Task: estimate the r2SCAN+rVV10 result for Y2CuO2I3 [P4/nmm].
Answer: mass density 5.62 g cm⁻³, E_hull (compound itself excluded from the hull) 10 meV/atom and cohesive energy (E_coh) 5.18 eV/atom

Q: What does r2SCAN give for RaPtP [P21/c]?
A: The mass density is 9.46 g cm⁻³, the E_hull (compound itself excluded from the hull) is -100 meV/atom, the cohesive energy (E_coh) is 4.64 eV/atom and the density of states at the Fermi energy is 0.03 per eV per atom.

Q: What does r2SCAN give for CaZnP2O7 [C2]?
A: The mass density is 3.62 g cm⁻³ and the cohesive energy (E_coh) is 5.32 eV/atom.

Q: What does r2SCAN give for SrSiAs2 [I-42d]?
A: The mass density is 4.33 g cm⁻³ and the cohesive energy (E_coh) is 3.80 eV/atom.